Simulation summary

Within BEEF-vdW, SrCaNi in Cmcm is found to have a density of 3.16 g/cm^3 and a density of states at the Fermi level of 0.72 per eV per atom. Within r2SCAN, HfNb5Ge6Sb5Te in P4mm is found to have a density of 8.58 g/cm^3, a signed distance to the hull of all other phases (positive above) of 27 meV/atom, a cohesion energy of 4.68 eV atom⁻¹ and a density of states at the Fermi level of 0.29 per eV per atom.